Computed values

[r²SCAN+rVV10] RbTlI2 (R-3m), Cd substituting for Tl, 1 in 7: calculated width of the largest electronic gap close to EF = 1.852 eV, calculated gap between the highest occupied and lowest unoccupied levels = 0.617 eV
[hybrid DFT (HSE06)] orthorhombic La3Bi2Te (Immm), (100)-oriented surface, slab thickness = 9.2 Å (remark: doubtful: it includes the strain energy of another functional's geometry): γ_surf = 0.9 J/m²
[optB88-vdW] Ti2MoAu (Fm-3m), (110) surface, 11.1 Å film: density of states within about 0.2 eV of the Fermi energy = 0.870 states/eV per atom
[DFT (r2SCAN)] tetragonal Ti8Al (I4/mmm), (001)-oriented surface, slab thickness = 3.9 Å: γ_surf = 1.7 J/m²
[vdW-DF-C09] tetragonal Y4IrAg3 (P4/mmm), (110)-oriented surface, slab thickness = 7.4 Å: density of states within about 0.2 eV of the Fermi energy = 0.824 states/eV per atom
[DFT-PBEsol] rhombohedral V3Co2Ga2 (R-3m): density of states within about 0.4 eV of the Fermi energy = 0.993 states/eV per atom, spin polarisation of the electronic states near the Fermi level = 15.98 %, maximum spin magnetic moment on a single atom = 0.661 Bohr magnetons
[DFT (r2SCAN)] tetragonal Ca2Pt4AuSn3 (P-4m2), neutral Ca-on-Sn antisite (Ca_Sn) (5-fold site), 30-atom supercell: density of states within about 0.4 eV of the Fermi energy = 0.390 states/eV per atom
[PET-MAD-S 1.6 (machine-learned potential)] trigonal ordered Hf0.25Zr0.75Zn2 (P3m1), neutral Zr monovacancy (V_Zr) (next to 3 Hf, 12 Zn and 1 Zr), 36-atom simulation cell, with respect to the elemental phases: defect formation enthalpy ΔHf = 2.1 eV
[r²SCAN+D3(BJ)] triclinic Al3NiTe4Br4 (P1) (remark: doubtful: it includes the strain energy of another functional's geometry): heat of formation = -0.8 eV/atom
[r²SCAN+D4] tetragonal CsCl2 (I4/mmm), Sr-for-Cs substitution (Sr_Cs), substituted fraction x = 1/10 (remark: doubtful: the cell's symmetry or starting geometry may have kept it from a lower structure): substitution energy = -2.6 eV
[DFT (r2SCAN)] tetragonal Cr2Rh3Zn (P4/mmm), (101)-oriented surface, slab thickness = 5.7 Å: density of states within about 0.2 eV of the Fermi energy = 0.994 states/eV per atom, spin polarisation of the electronic states near the Fermi level = 66.13 %, maximum spin magnetic moment on a single atom = 3.574 Bohr magnetons
[hybrid DFT (HSE06)] Ru2CoCuAl4 (P4mm): density of states within about 0.2 eV of the Fermi energy = 0.328 states/eV per atom, spin polarisation of the electronic states near the Fermi level = 12.46 %, maximum spin magnetic moment on a single atom = 1.250 Bohr magnetons
[HISS] monoclinic Y3RhPd2InSn2 (Cm): density of states within about 0.4 eV of the Fermi energy = 0.380 states/eV per atom
[r²SCAN+rVV10] hexagonal Ta2WMoP4 (P-6m2), (11-20)-oriented surface, slab thickness = 6.5 Å: γ_surf = 2.8 J/m²
[hybrid DFT (HSE06)] monoclinic WSb2S (C2/m), (110)-oriented surface, slab thickness = 15.6 Å: density of states within about 0.2 eV of the Fermi energy = 0.173 states/eV per atom
[DFT (r2SCAN)] In3GaSb4 (C2), neutral Sb vacancy (site 2 of 2), 24-atom cell: density of states within about 0.4 eV of the Fermi energy = 0.396 states/eV per atom